## NbAlN2 (niobium aluminum nitride) (P-3m1, No. 164), +1.2% biaxial strain in the (0001) plane
DFT-PBE results
remark: without LO-TO splitting
highest optical phonon frequency at Γ: 670 1/cm